DFT results

With PBE0, we obtain for As1 Bi1 Cs1 F7 [P1] a formation energy per atom of -2.47 eV/atom.
With DFT-r2SCAN, we obtain for LiNbO3-type ZnSnO3 [R3c] a formation energy per atom of -1.74 eV/atom.
Calculations on CsRaF3 [R3c] with DFT-r2SCAN yield a formation energy per atom of -3.51 eV/atom.
Calculations on Ba2 O2 Te1 Zn1 [P4/mmm] with DFT-r2SCAN yield a formation energy per atom of -2.13 eV/atom.